DFT results

Compound; Symmetry; Method; Result
Zr2TaMo3; R-3m; DFT-r2SCAN; "imaginary part of the interband dielectric function at 3 eV 20; imaginary part of the interband dielectric function at 5 eV 13"
La1 Ru2 Sb2; P4/nmm; DFT-r2SCAN; "imaginary part of the interband dielectric function at 3 eV 9.7; imaginary part of the interband dielectric function at 5 eV 9.1"
shandite Co₃Sn₂S₂; -; DFT-r2SCAN; "imaginary part of the interband dielectric function at 3 eV 14; imaginary part of the interband dielectric function at 5 eV 9.8"
Co1 Fe2 V1; F4̄3m; DFT-r2SCAN; "imaginary part of the interband dielectric function at 0.5 eV 48; imaginary part of the interband dielectric function at 0.75 eV 68; imaginary part of the interband dielectric function at 1 eV 37; imaginary part of the interband dielectric function at 1.25 eV 26; imaginary part of the interband dielectric function at 1.5 eV 30; imaginary part of the interband dielectric function at 2 eV 30"
Bi1 Cs2 In7; P4̄m2; DFT-r2SCAN; "imaginary part of the interband dielectric function at 0.5 eV 46; imaginary part of the interband dielectric function at 0.75 eV 27; imaginary part of the interband dielectric function at 1 eV 21; imaginary part of the interband dielectric function at 1.25 eV 18; imaginary part of the interband dielectric function at 1.5 eV 17; imaginary part of the interband dielectric function at 2 eV 19"
As2 Ni1 Sc1; P4/nmm; DFT-r2SCAN; "imaginary part of the interband dielectric function at 0.5 eV 126; imaginary part of the interband dielectric function at 0.75 eV 66; imaginary part of the interband dielectric function at 1 eV 42; imaginary part of the interband dielectric function at 1.25 eV 25; imaginary part of the interband dielectric function at 1.5 eV 18; imaginary part of the interband dielectric function at 2 eV 16"
Ba1 Mo3 Se3; P6₃/m; DFT-r2SCAN; "imaginary part of the interband dielectric function at 0.5 eV 9.6; imaginary part of the interband dielectric function at 0.75 eV 4.1; imaginary part of the interband dielectric function at 1 eV 3.2; imaginary part of the interband dielectric function at 1.25 eV 1.8; imaginary part of the interband dielectric function at 1.5 eV 2.3; imaginary part of the interband dielectric function at 2 eV 4.6"
Pd2 Sr1 Zn5; Immm; DFT-r2SCAN; "imaginary part of the interband dielectric function at 3 eV 4.4; imaginary part of the interband dielectric function at 5 eV 4.0"